First-principles data

compound, space group, system, method, remark, result
Hf3Pd2NiGaAl2, Amm2, "(0 1 0) face, slab thickness = 18.2 Å", GGA-PBEsol, -, calculated band gap 0.00 eV
Yb3Cu4Si4, C2/m, -, SG4, -, D(E) averaged from about 0.4 eV below to about 0.4 eV above EF 0.491 states/eV per atom
Ti3VC2N2, Cm, -, MACE-MPA-0 (machine-learned potential), -, enthalpy of formation -1.23 eV atom⁻¹
Zr4SnSe10, -, "neutral Se-site vacancy (site 1 of 5) in a sheet, relative to the pure elements, supercell of 30 atoms", r2SCAN+SOC, doubtful: it includes the strain energy of another functional's geometry, energy of formation 2.77 eV
ScCo2, P63/mmc, "(10-10) surface, 8.2 Å film", HSE, doubtful: it includes the strain energy of another functional's geometry, E_surf 1.58 J m-2
Ca2HfZrSb4, P2/m, "Sb-site Bi (next to 3 Ca, 1 Hf and 2 Zr), 1-in-16 replacement", v2-sregTM, -, D(E) averaged from about 0.4 eV below to about 0.4 eV above EF 0.254 states/eV per atom
VCo4Al5, P4/mmm, -, GGA-PBEsol, -, D(E) averaged from about 0.2 eV below to about 0.2 eV above EF 0.479 states/eV per atom; isotropic shear modulus μ (Hill approximation) 115.0 GPa; Hill-averaged Young's modulus 284.9 GPa; elastic tensor component C11 314.4 GPa; elastic tensor component C12 108.0 GPa; elastic tensor component C13 133.3 GPa
cubic double perovskite strontium aluminum tantalate, -, "Al-site Pd, 1-in-4 replacement", r²SCAN, -, "unit-cell parameter a 7.855 Å; doped-site bond distance d_avg, averaged over the 6 nearest neighbours 2.028 Å; per-atom volume change ΔV/V0 2.373 %"
In2AuCoSb2, -, "thin film exposing the (11-20) face, ~9 Å thick, indexed on the ordered crystal's axes, outermost In replaced by Sn", r²SCAN, -, E_vac − EF 4.65 eV
Co2PtNiAl2, P4mm, "(110) surface, 7.9 Å film", vdW-DF2, -, D(E) averaged from about 0.2 eV below to about 0.2 eV above EF 0.842 states/eV per atom; spin polarization near the Fermi level -22.97 %; largest local spin magnetic moment μ_spin 1.366 Bohr magnetons
La2Hf3O9, I23, "Hf-site Sc, 1-in-6 replacement", r2SCAN+D3(BJ)-ATM, -, ΔE_sub 2.78 eV
manganese aluminum (MnAl), Pm-3m, "Mn-site Pt, Pt doping level: 6.25%", LDA (VWN), -, D(E) averaged from about 0.4 eV below to about 0.4 eV above EF 1.130 states/eV per atom; spin polarization near the Fermi level -57.69 %; cell spin magnetic moment 28.11 Bohr magnetons; largest local spin magnetic moment μ_spin 2.177 Bohr magnetons
WRh3, P6_3/mmc, "Rh-site Ca, 1-in-18 replacement", HSE12, -, D(E) averaged from about 0.4 eV below to about 0.4 eV above EF 0.402 states/eV per atom
SrRuSi3, I4mm, "neutral Ru vacancy, 25-atom cell, from the pure elements", r2SCAN+SOC, doubtful: it includes the strain energy of another functional's geometry, energy of formation 1.96 eV
L12 Fe3Ga, -, "Ga-site W, 1-in-8 replacement", r²SCAN, -, D(E) averaged from about 0.4 eV below to about 0.4 eV above EF 0.564 states/eV per atom; spin polarization near the Fermi level -37.23 %; cell spin magnetic moment 55.84 Bohr magnetons; largest local spin magnetic moment μ_spin 2.523 Bohr magnetons
InAl3Ga2PAs5, Cm, -, PET-OMat-S (machine-learned potential), -, enthalpy of formation -0.39 eV atom⁻¹